Calculated properties

| crystal | system | functional | remark | result |
|---|---|---|---|---|
| otherwise H-terminated Si(001)-(2×1) | reaction SiH2Br2(g) → SiH2Br* + Br* (dissociative adsorption) at the two atoms of one dimer (bare Si and bare Si), lateral cell size 2.36 nm² | r2SCAN+rVV10 | its k-points omit Γ, so the gap may be too wide | calculated band gap of the thin slab before the reaction step (surface states included) 1.17 eV; calculated thin-slab band gap including surface states at the transition state 1.65 eV; calculated band gap E_g of the thin slab with its surface states in the product-adsorbed configuration 1.96 eV |
| β-Si3N4(0001) with a mixed termination of 6.0 NH2 nm⁻² and 6.0 NH nm⁻² | etch step (*N)2(*NH)Zr(NH2) + HF(g) → (*N)2(*NH)ZrF + NH3(g) (HF replacing NH2; Zr in place of the reacting Si atom; the site also has a dative bond to *NH), 1.50 nm² slab model | r2SCAN+rVV10 | the saddle covers only a later part of the step; the saddle may be that of another motion | calculated band gap of the thin slab at the transition state, including surface states 3.68 eV |
| amorphous SiO2 with 1.4 free OH per nm² | etch step (*O)3Si(OH) + HF(g) + HF(g) → (*O)3SiF + HF(g) + H2O(g) (HF replacing OH, with a second HF as the proton's relay), at the Si that starts bonded to O at 1.62, O at 1.63, O at 1.65 and O at 1.66 Å, whose 1.62 Å bond breaks, 1.45 nm² cell | r2SCAN+rVV10 | one patch of a glass that a learned potential made; one site of one small amorphous model; the surface is metastable, as it has a lower form | calculated initial thin-slab band gap including surface states 5.78 eV; calculated E_LUMO − E_HOMO of the reacted thin slab (surface states counted, any gas product removed) 5.77 eV |